## tetragonal Cd1 In4 Lu1 Ni1 (P4/mmm, #123)
r²SCAN results
density: 8.93 g/cm³
energy above competing phases: -7 meV/atom
cohesive energy: 3.13 eV/atom
states at Fermi level: 0.32 per eV per atom

## cubic ordered K<sub>0.5</sub>Na<sub>0.5</sub>H (Fd-3m, #227)
rev-vdW-DF2 results
density: 1.48 g/cm³
energy above competing phases: 33 meV/atom

## PbO (P4/nmm)
rev-vdW-DF2 results
density: 8.95 g/cm³
energy above competing phases: -192 meV/atom
measured: density = 9.35 g/cm³ (red, tetragonal (litharge), 303 K, X-ray)

## trigonal palladium hydride (P3m1, #156)
r²SCAN results
density: 9.82 g/cm³
energy above competing phases: 29 meV/atom
cohesive energy: 3.30 eV/atom
states at Fermi level: 0.22 per eV per atom
measured: PdH (Fm-3m): cohesive energy = 3.29 eV per atom

## hexagonal Cu1 Ge1 Yb1 (P6<sub>3</sub>/mmc, #194)
BEEF-vdW results
density: 8.55 g/cm³
states at Fermi level: 1.39 per eV per atom
measured: Cu1 Ge1 Yb1 (hexagonal): density = 9.49 g/cm³ (298 K)

## triclinic Ni11 P4 (P1, #1)
r²SCAN results
density: 7.68 g/cm³
energy above competing phases: 34 meV/atom
cohesive energy: 4.74 eV/atom
states at Fermi level: 0.56 per eV per atom

## tetragonal yttrium niobate (I4<sub>1</sub>/amd, #141)
r²SCAN results
density: 4.67 g/cm³
energy above competing phases: 121 meV/atom
cohesive energy: 6.99 eV/atom
measured: YNbO4 (C2/c): density = 5.52 g/cm³

## monoclinic Al1 Na1 S1 Se1 (Cc, #9)
r²SCAN results
density: 2.76 g/cm³
energy above competing phases: 0 meV/atom
cohesive energy: 3.86 eV/atom

## tetragonal H1 Ir1 Mg1 (P4/mmm, #123)
r²SCAN results
density: 10.98 g/cm³
cohesive energy: 4.05 eV/atom
states at Fermi level: 0.28 per eV per atom

## cubic Sb4 Sr1 (Im-3m, #229)
r2SCAN+rVV10 results
density: 5.44 g/cm³
energy above competing phases: 658 meV/atom
cohesive energy: 2.46 eV/atom
states at Fermi level: 0.63 per eV per atom

## tetragonal Br1 Cl4 K1 (I4/mcm, #140)
r2SCAN+rVV10 results
density: 2.50 g/cm³
energy above competing phases: 61 meV/atom
cohesive energy: 2.12 eV/atom

## K2NiP2 (Cmcm)
r2SCAN+rVV10 results
density: 2.77 g/cm³
cohesive energy: 3.35 eV/atom

## cubic As1 Au1 Te1 (P2<sub>1</sub>3, #198)
r2SCAN+rVV10 results
density: 9.34 g/cm³
cohesive energy: 3.10 eV/atom
states at Fermi level: 0.532 per eV per atom

## hexagonal Al1 Si1 Sr1 (P-6m2, #187)
r2SCAN+rVV10 results
density: 3.20 g/cm³
energy above competing phases: -40 meV/atom
cohesive energy: 3.98 eV/atom
states at Fermi level: 0.38 per eV per atom

## cubic H8 Lu3 Ru1 (Pm-3m, #221)
GGA-PBE results
density: 9.28 g/cm³
energy above competing phases: 154 meV/atom
cohesive energy: 3.51 eV/atom
states at Fermi level: 0.39 per eV per atom

## hexagonal Ba3 Cu1 Sb3 Zn1 (P-6, #174)
r²SCAN results
density: 5.56 g/cm³
energy above competing phases: 29 meV/atom
cohesive energy: 3.35 eV/atom

## orthorhombic ordered Hf<sub>0.5</sub>Ti<sub>0.5</sub>Cl<sub>2</sub> (Pmmn, #59)
r2SCAN+D4 results
density: 4.99 g/cm³
energy above competing phases: 23 meV/atom

## PbFCl-type lanthanum oxychloride
r²SCAN results
density: 5.33 g/cm³
energy above competing phases: -207 meV/atom
measured: density = 5.41 g/cm³

## hexagonal Be1 Si1 Ti1 (P6<sub>3</sub>/mmc, #194)
r²SCAN results
density: 3.74 g/cm³
energy above competing phases: 36 meV/atom
cohesive energy: 4.94 eV/atom
states at Fermi level: 0.24 per eV per atom

## ilmenite magnesium metastannate
vdW-DF3-opt2 results
density: 5.54 g/cm³
energy above competing phases: 3 meV/atom

## rhombohedral Ba8 Hf1 O24 Sn7 (R-3m, #166)
r²SCAN results
density: 7.31 g/cm³
energy above competing phases: 0 meV/atom
cohesive energy: 5.46 eV/atom

## rhombohedral yttrium oxide (R-3c, #167)
r²SCAN results
density: 5.15 g/cm³
energy above competing phases: 50 meV/atom
cohesive energy: 7.17 eV/atom
measured: Y2O3 (Ia-3): density = 5.01 g/cm³ (298 K), cohesive energy = 7.257 eV per atom (heats of formation)

## monoclinic F2 Na2 O5 Ta2 (P2<sub>1</sub>, #4)
r²SCAN results
density: 6.26 g/cm³
energy above competing phases: 7 meV/atom
cohesive energy: 6.16 eV/atom
measured: F2 Na2 O5 Ta2 (β, C2/m): density = 6.02 g/cm³ (direct density measurement)

## tetragonal Mo1 Nb1 O6 Rb1 (P4<sub>1</sub>, #76)
r²SCAN results
density: 4.30 g/cm³
energy above competing phases: 2 meV/atom
cohesive energy: 5.82 eV/atom